Computed values

We ran r2SCAN on Zr10NiSnSb4 (space group I422) and found that its calculated band gap is 0.00 eV.

We ran HSE06+D3 on CuPt-type In0.5Ga0.5P and found that its calculated band gap is 1.68 eV. As measured, it has a band gap of 1.8 eV (spontaneously ordered sample, approximate value).

When Ga27As25N2 (space group P1) is calculated with HSE06, the calculated band gap is 0.85 eV.

We ran r2SCAN on TlSbTeO6 (space group Imma) (no spin) and found that its calculated band gap is 2.09 eV.

We ran r2SCAN on CuAl2-type FeSn2 and found that its calculated band gap is 0.00 eV.

When MnPd3Ge2 (space group Pnma) is calculated with r2SCAN, the calculated band gap is 0.00 eV.

When PdSe (space group P4_2/mmc) is calculated with HSE06, the calculated band gap is 0.10 eV. In the lab, PdSe (B34, P42/m) shows a band gap of 0.2 eV (polycrystal, thermal gap, n-type).

When ordered Mg0.6Hg0.4Se (space group C2) is calculated with r2SCANh, the calculated band gap is 2.05 eV.

When Ba4InNbO8 (space group Cmmm) is calculated with HSE06, the calculated band gap is 4.65 eV.

When SrLa5In6 (space group Immm) is calculated with r2SCAN, the calculated band gap is 0.00 eV.

We ran HSE06 on RbSH (space group P2_1/m) and found that its calculated band gap is 4.32 eV.

We ran HSE06 on MgGeSb2 (space group I-42d) and found that its calculated band gap is 1.00 eV.